DFT results

DFT (r2SCAN) predicts that the Ga$_{3}$Co$_{4}$Fe (103) surface in P4/mmm has a work function Φ of 4.42 eV.
DFT (r2SCAN) predicts that the Rh$_{3}$NbTa$_{2}$ (001) surface in Pmma has a work function Φ of 4.33 eV.